First-principles data

Compound; Space group; Method; Result
AgBSe2; Cc; DFT-r2SCAN; "ratio of bulk to shear moduli (K/G) 2.29; longitudinal sound velocity vL 2.89 km s⁻¹; sound velocity vT (shear mode) 1.52 km s⁻¹; vm 1.70 km s⁻¹; θD 177 K; minimum lattice contribution to the thermal conductivity 0.40 W/(m·K)"
BiGePd5; P4/mmm; DFT-r2SCAN; "width of the hyperbolic region 0.00 eV; average interband ε₂ between 800 and 2500 nm 41"
Au4CuGa3La2; P-4m2; DFT-r2SCAN; "elastic stiffness C11 149 GPa; elastic stiffness C12 58.3 GPa; elastic stiffness C13 94.0 GPa; elastic stiffness C33 134 GPa; elastic stiffness C44 28.4 GPa; elastic stiffness C66 9.5 GPa"
InS2Sn; P-1; r²SCAN+rVV10; "NN In–S separation 2.49 Å; NN Sn–S separation 2.52 Å"
MnGaAlO4; Cmcm; r²SCAN+U shifted to the HSE06 gap; "static refractive index n(0) 1.81; ε∞ 3.28; 589 nm refractive index 1.84; long-wavelength Δn 0.033; birefringence value (Δn) at λ = 589 nm 0.031; Abbe value 36"
Cu5PtZn6; Immm; DFT-r2SCAN; "average Pt Bader charge -1.01 e; average Cu Bader charge -0.11 e; average Zn Bader charge 0.26 e"
AgAuHf2; P4mm; DFT-r2SCAN; density of states at the Fermi level 0.49 per eV per atom
Ca5SnTe6; C2/m; r²SCAN + SOC; electronic band gap at the r2SCAN+SOC level 1.91 eV
CoGe2Ni; Pmc2_1; DFT-r2SCAN; "occupation n_4p per Ge atom 2.8; band center ε_4p − EF of occupied Ge states -3.93 eV"
LiO6OsSr3; R-3c; DFT-r2SCAN; "average Li Bader charge 0.91 e; average Sr Bader charge 1.59 e; average Os Bader charge 2.23 e; average O Bader charge -1.32 e"
OPuSe; P4/nmm; DFT-HSE06; computed Eg 0.37 eV
AgNbRb2S4; Fddd; r²SCAN+rVV10; ΔE(VB1–VB2) 0.00 eV
Cl11KTc2; P-1; r²SCAN+rVV10; formation energy per atom -1.11 eV/atom
As2C4F18N2Zn; P2_1/c; r²SCAN+rVV10; "ratio of bulk to shear moduli (K/G) 2.42; longitudinal sound velocity vL 2.92 km s⁻¹; sound velocity vT (shear mode) 1.51 km s⁻¹; vm 1.69 km s⁻¹; θD 213 K; minimum lattice contribution to the thermal conductivity 0.60 W/(m·K)"
AlCmO3; R-3c; DFT-r2SCAN; computed minimum direct band gap 4.07 eV
Ca2Cu2Ga; Immm; DFT-r2SCAN; formation energy per atom -0.30 eV/atom